Computed values

cubic perovskite barium lead oxide by DFT (LDA) -> unit cell dimension a 4.253 Å, mass per unit volume 8.474 g/cc, average nearest-neighbor distance ⟨dNN⟩ 2.303 Å, mean separation ⟨d⟩ between lead and its 6 closest neighbors 2.126 Å; vs experiment: a = 4.273 Å (cubic perovskite), density = 8.3 g/cm³ (perovskite)
Nb2Co2SnPb (space group P-4m2) by PW91 (remark: doubtful: it includes the strain energy of another functional's geometry) -> energy of mixing ΔE_mix (reference states: NbCoSn and NbCoPb, both in space group F-43m) 1.188 meV/atom
BiSbBr6, sheet by HSEsol -> calculated band gap Eg 3.22 eV
(100)-oriented In3P2As surface (space group I4/mmm), thickness t = 7.8 Å by DFT-PBEsol -> work function 4.81 eV